Task: estimate the r²SCAN+U result for NaY2FeO4 (P-3m1).
Answer: ΔHf -2.9 eV atom⁻¹

Q: What does r²SCAN+U give for BaCo2O4 (Ima2)?
A: The ΔHf is -1.7 eV atom⁻¹.